r2SCAN+rVV10 gives a free-standing (0001) film of 6 cation layers cut from wurtzite (P63mc) AlN (2×2 cell, with 1 × (F⁻ added on the positive face and H⁺ added on the negative face) per 33 Å² cell, faces named by its polarization as cut) (remark: not checked against measurements; the film left that phase as it relaxed, and what it became depends on the search) a surface excess stress per side of the slab, parallel to the 6.20 Å cell axis (negative if compressive) of -1.95 N/m, a surface excess stress per side of the slab, at right angles to the 6.20 Å cell axis (negative if compressive) of -2.39 N/m and an abs. excess shear stress (per face, along the 6.20 Å cell axis) of 0.38 N/m.